Computed values

r²SCAN+rVV10 run on I4/mmm Ba2ZrO4(110) on C2/c Nb2O5(100) finished: ideal work of separation (W_sep) = 1.67 J/m2, minimum interfacial distance = 1.92 Å, interface dipole barrier = -2.14 eV
r²SCAN+rVV10 run on BaWO4 (001) (scheelite structure) covered by Ir (111) finished: interfacial distance = 2.15 Å
r²SCAN+rVV10 run on Pm-3m RuAl (100) covered by Pn-3m SiC2N4 (100) (distorted by relaxation) (remark: this method missed its lab check) finished: bulk ε∞,zz of the film material (z along the film normal) = 2.49
r²SCAN with HSE06 band edges run on ErSi/InGaP2 (001) metal-semiconductor junction (remark: this method failed a lab check: a barrier's change between two contacts on one III–V crystal; this method failed a lab check: a barrier's change between two nitrides or other such compounds on Si or Ge; 4f levels left out) finished: barrier height ΦBn = 0.54 eV, barrier height ΦBp = 1.19 eV